crystal & system & theory & remark & thermodynamic threshold energy at 0 K [eV] \\
\hline
gas-phase dissociative electron attachment e⁻ + ZrF4(SMe2) → ZrF4⁻ + Me2S & - & B2GP-PLYP-D3(BJ)//ωB97X-D3(BJ) & not checked against measurements & 0.25 \\
gas-phase ion-pair formation e⁻ + Ir(acac)(chd) → Ir(acac)⁻ + chd⁺ + e⁻ & acac: acetylacetonato, chd: 1,3-cyclohexadiene & ωB97M-V//ωB97X-D3(BJ) & not checked against measurements; a ground state's spin is unsure & 11.42 \\
the gas-phase ion-pair formation e⁻ + GaH2(NH3) → GaH(NH3)⁺ + H⁻ + e⁻ & - & B2GP-PLYP-D3(BJ)//ωB97X-D3(BJ) & not checked against measurements & 8.34 \\
gas-phase dissociative electron attachment e⁻ + InH2(OMe) → InH2⁻ + OCH3 & - & PBE0-D3(BJ)//ωB97X-D3(BJ) & not checked against measurements & 1.80 \\